rhombohedral Sc₂SeTe₂ (R3̄m), +2.25% shear strain between [1-100] and [11-20] by r2SCAN+rVV10 (remark: without LO-TO splitting) -> top optical phonon 271 cm⁻¹
SnPbGe3Si3 (Pm), -1% biaxial strain in the (001) plane by r2SCAN meta-GGA -> lowest optical phonon at the zone centre (negative if imaginary) 42.22 cm⁻¹
La3YS6 (P3m1) by r2SCAN meta-GGA -> volume 26 Å³ per atom
monoclinic Au₂LiNaF₈ (C2/m) by SevenNet-l3i5 (machine-learned potential) -> highest zone-centre vibration of the computed cell 557.0 cm⁻¹
rhombohedral CrLa₂CaO₆ (R3̄) by PBEsol+DMFT -> theoretical band gap 0.5 eV
monoclinic Pb₂SrCs₂Se₄ (C2/m), -1.5% biaxial strain in the (001) plane by DFT (PBEsol) (remark: doubtful) -> static permittivity 12
TiRuIrAl (F-43m) by PET-OMat-S (machine-learned potential) -> longitudinal speed of sound in a polycrystal 5.916 km/s, transverse speed of sound in a polycrystal 3.349 km/s, elastic Debye temperature 458.3 K
rhombohedral auric fluoride (R3̄m) by DFT-LDA -> highest zone-centre vibration of the computed cell 577.9 cm⁻¹
monoclinic Sb₂SO₆ (C2/c), -0.75% biaxial strain in the (010) plane by DFT (PBEsol) -> energy relative to the unstrained cell 0.339 meV/atom, mean in-plane stress, positive in tension -0.550 GPa
In5P2As3 (R3m) by DFT (PBEsol) -> shear modulus (Hill average) 28.42 GPa, Young's modulus (Hill average) 73.55 GPa, elastic constant C11 103.5 GPa, elastic constant C12 40.88 GPa, elastic constant C13 34.15 GPa, elastic constant C33 110.8 GPa
monoclinic ScYLi₂I₈ (C2/m) by TASK (remark: doubtful) -> mean electron mass 1.51 electron masses
tetragonal Ge₅Si (I4̄m2), -0.8% biaxial strain in the (001) plane by r2SCAN meta-GGA -> volume 22 Å³ per atom
cubic CuAuScMg (F4̄3m) by HSE12s -> theoretical band gap 0.0 eV
tetragonal Zn₂AuY₃ (P4/mmm) by HISS -> theoretical band gap 0.0 eV
rhombohedral Co₄Ir (R3̄m) by r2SCAN meta-GGA -> net moment 1.7 μB per atom
tetragonal Mg₅S₃Se₂ (I4̄m2) by DFT (PBEsol) -> lowest optical phonon at the zone centre (negative if imaginary) 57.56 cm⁻¹, mean electronic relative permittivity 4.408, long-wavelength refractive index (mean over directions) 2.100, birefringence (extraordinary less ordinary index) -0.002